HSE06 + spin-orbit coupling predicts that holes in MgZn3Se4 in I-42m has a thermopower S with 1e+18 carriers/cm³ at 300 K of 519 uV/K, a thermopower S with 1e+19 carriers/cm³ at 300 K of 323 uV/K, a thermopower S with 1e+20 carriers/cm³ at 300 K of 146 uV/K and a thermopower S with 1e+21 carriers/cm³ at 300 K of 48 uV/K.

PBEsol on HSE06 bands predicts that electrons as charge carriers in quartz (silica) in P3<sub>2</sub>21, trigonal has a m*<sub>DOS</sub> (all valleys, 300 K) of 0.50 mₑ, a 300 K effective density of states of the band of 0.88 ×10¹⁹ per cm³, a modelled thermoelectric power at 1 × 10¹⁸ carriers/cm³ and 300 K of -350 uV/K, a modeled (S²σ)_max at 300 K of 4.8 μW/(cm K²), a high-frequency dielectric constant of 2.30 and a static dielectric constant of 4.5.

r2SCAN predicts that breyite (calcium metasilicate) in P-1, triclinic has an O a-axis RMS displacement at 298 K of 0.093 angstrom, a b-axis RMS displacement of O at 298 K of 0.092 angstrom and a root mean square atomic displacement (O, ∥ c, 298 K) of 0.087 angstrom.

r²SCAN+rVV10 predicts that monoclinic scandium(III) telluride (Sc<sub>2</sub>Te<sub>3</sub>) in C2/m, monoclinic (at 300 K) has a third- to second-order force ratio F<sub>3</sub>/F<sub>2</sub> in percent at classical thermal displacements of 19, a four-phonon share of heat-carrying phonon scattering in per cent of 5 and a percentage of lattice thermal conductivity from wave-like tunnelling of 4.